Simulation summary

We ran r²SCAN+U on KBaFeO3 in Cmce, No. 64 and found that its mean net atomic charge of K from Bader analysis is 0.83 e, its mean net atomic charge of Ba from Bader analysis is 1.55 e, its mean net atomic charge of Fe from Bader analysis is 1.70 e and its mean net atomic charge of O from Bader analysis is -1.36 e.
We ran r2SCAN on Ti5Zn2Ga in I4/mmm, No. 139 and found that its bulk modulus is 115 GPa.
When (N2H6)(HPO3F)2 in C2/c, No. 15 is calculated with r2SCAN, the non-SOC r2SCAN band gap is 6.51 eV.
We ran r²SCAN+rVV10 on SrTi8S16 in P-3m1, No. 164 and found that its imaginary part of the interband dielectric function at 3 eV is 3.7 and its imaginary part of the interband dielectric function at 5 eV is 8.6.
When Cu3Ag in C2/m is calculated with r2SCAN, the electric field gradient (EFG) V_zz at silver nuclei is 0.54 ×10²¹ V/m² and the electric field gradient asymmetry η at the silver nucleus is 0.71.
When Sc2Rh3In2 in R-3m, No. 166 is calculated with r2SCAN, the unsigned quadrupole coupling constant (QCC) of In is 207 MHz and the position of the highest-frequency peak in the indium NQR spectrum is 34.4 MHz.
When NaBaCrCl6 in P312, No. 149 is calculated with r²SCAN+U+rVV10, the energy above hull (E_hull) is 67 meV atom⁻¹ and the ρ_calc is 2.85 g/cm³.
We ran r2SCAN on Zr5Si2Te2 in Cmce, No. 64 and found that its volume is 21.0 Å^3/atom.
We ran r2SCAN on AgAl5 in P-3m1, No. 164 and found that its electric field gradient (EFG) V_zz at silver nuclei is 0.33 ×10²¹ V/m² and its electric field gradient asymmetry η at the silver nucleus is 0.00.
When Hf3NiIr2ZnAl2 in Amm2, No. 38 is calculated with r2SCAN, the electric field gradient (EFG) V_zz at nickel nuclei is 3.27 ×10²¹ V/m², the electric field gradient asymmetry η at the nickel nucleus is 0.34, the unsigned quadrupole coupling constant (QCC) of Ni is 12.8 MHz, the position of the highest-frequency peak in the nickel NQR spectrum is 6.52 MHz, the electric field gradient (EFG) V_zz at zinc nuclei is 2.37 ×10²¹ V/m² and the electric field gradient asymmetry η at the zinc nucleus is 0.08.
When Mg3In8 in C2/m, No. 12 is calculated with r2SCAN, the volume is 24.2 Å^3/atom.
When Ta2MoMn in Fm-3m is calculated with r2SCAN, the magnitude of the Ta spin magnetic moment with spin-orbit coupling is 0.22 μ_B, the magnitude of the Mo spin magnetic moment with spin-orbit coupling is 0.17 μ_B, the magnitude of the Mn spin magnetic moment with spin-orbit coupling is 1.15 μ_B and the total m_s (with SOC) is 0.65 μB per formula unit.
We ran HSE06 on NaLa2AlS5 in Cmc21 and found that its theoretical band-gap energy is 2.19 eV.
When CsPaCl6 in F-43m, No. 216 is calculated with r²SCAN+rVV10, the volume is 35.3 Å^3/atom.
We ran r2SCAN on La3Rh7Au2 in R-3m, No. 166 and found that its free-carrier plasma energy without interband screening is 2.83 eV, its smallest principal value of unscreened ħω_p is 2.00 eV, its energy of the lowest plasmon mode is 10.67 eV, its plasmonic quality factor −ε_1/ε_2 at 633 nm is 0.33, its solar absorptance of an opaque sample is 37 % and its T_vis of a 10 nm film is 21 %.
When Sr2Zn3In5 in P-4m2, No. 115 is calculated with r2SCAN, the imaginary part of the interband dielectric function at 3 eV is 14 and the imaginary part of the interband dielectric function at 5 eV is 3.7.
When ScInSeS in R3m, No. 160 is calculated with r2SCAN, the shortest Sc–S distance is 2.56 Å, the shortest Sc–Se distance is 2.76 Å and the shortest In–Se distance is 3.08 Å.
We ran r2SCAN on tau-MnAl in P4/mmm and found that its unsigned quadrupole coupling constant (QCC) of Al is 2.78 MHz and its position of the highest-frequency peak in the aluminum NQR spectrum is 0.834 MHz.
We ran r2SCAN on SrAl2(SeO3)4 in P-1, No. 2 and found that its m_n* at 11° to the bc-plane normal is 1.5 m₀, its effective electron mass at 10° to the [111] direction is 2.7 m₀ and its effective electron mass at 32° to the [01−1] direction is 18 m₀.
When La6GeSb2Te3 in C2/m, No. 12 is calculated with r²SCAN+rVV10, the theoretical band-gap energy is 0.00 eV.
We ran r2SCAN on BaMgCu2 in R-3m and found that its imaginary part of the interband dielectric function at 0.5 eV is 40, its imaginary part of the interband dielectric function at 0.75 eV is 36, its imaginary part of the interband dielectric function at 1 eV is 23, its imaginary part of the interband dielectric function at 1.25 eV is 17, its imaginary part of the interband dielectric function at 1.5 eV is 15 and its imaginary part of the interband dielectric function at 2 eV is 7.2.
When C11H12N2OS in P-1, No. 2 is calculated with HSE06, the theoretical band-gap energy is 4.21 eV.
We ran r2SCAN on TaVRu in P4/nmm, No. 129 and found that its average imaginary part of the interband relative permittivity (800–2500 nm) is 47.
We ran r²SCAN+rVV10 on HgSe in P42/mnm and found that its optical reflectivity R at 450 nm is 30 %, its optical reflectivity R at 550 nm is 30 %, its optical reflectivity R at 633 nm is 28 % and its optical reflectivity R at 650 nm is 28 %.